DFT results

r2SCAN gives tetragonal NdNiGe (space group No. 129) a ΔH_f of -0.72 eV per atom. r²SCAN+rVV10 predicts that cubic KAcPb2 (space group No. 225) has a ΔH_f of -0.38 eV per atom. r2SCAN predicts that Na2EuO2 (space group P-3m1) has a ΔH_f of -1.97 eV per atom. r2SCAN predicts that LaRuGaGe2 (space group Imm2) has a ΔH_f of -0.63 eV per atom.